{"compound": "CdI2-type HfS2", "system": "freestanding sheet, 1 layer thick", "method": "HSE06@PBE", "calculated direct band gap [eV]": 3.159}
{"compound": "MgZnSe2", "space_group": "P63mc, #186", "method": "DFT (LDA)", "calculated direct band gap [eV]": 1.300}
{"compound": "Mg2ZnO3 (001) surface", "space_group": "Immm, #71", "system": "17.9 Å thick film", "method": "PBE+D3", "calculated direct band gap [eV]": 1.381}
{"compound": "YTeF (100) surface", "space_group": "P4/nmm, #129", "system": "12.2 Å thick film", "method": "DFT-PBEsol", "calculated direct band gap [eV]": 0.795}
{"compound": "Li4NH", "space_group": "I41/a, #88", "method": "HSE06@PBE", "calculated direct band gap [eV]": 3.537}
{"compound": "AlBN2 (11-20) surface", "space_group": "R3m, #160", "system": "7.2 Å thick film", "method": "HSE06@PBE", "calculated direct band gap [eV]": 3.546}
{"compound": "InGaZnO4 (11-20) surface", "space_group": "R3m, #160", "system": "4.9 Å thick film", "method": "DFT (LDA)", "remark": "doubtful: the cells may differ in a second way, such as a distortion that only some of them made, so their differences needn't come from the stated change", "calculated direct band gap [eV]": 1.186, "expt.": "bulk InGaZnO4 (R-3m): band gap = 3.5 eV (single crystal)"}
{"compound": "In2GaAl2As5", "space_group": "R3m", "system": "(11-20) surface, 6.2 Å film", "method": "DFT-PBEsol", "calculated direct band gap [eV]": 0.513}
{"compound": "pyrite-type MgTe2 (111) surface", "system": "12.3 Å thick film", "method": "DFT-HSE06", "calculated direct band gap [eV]": 1.391}
{"compound": "CuPt-ordered In2PAs", "space_group": "R3m", "system": "(11-20) surface, 6.3 Å film", "method": "DFT (LDA)", "calculated direct band gap [eV]": 0.835}
{"compound": "Sn7ZnO8", "space_group": "Cm, #8", "method": "PBE+D3(BJ)", "calculated direct band gap [eV]": 0.968}
{"compound": "BiSeCl", "space_group": "Pnma", "system": "(010) surface, 8.3 Å film", "method": "PBEsol+D3(BJ)", "calculated direct band gap [eV]": 2.019}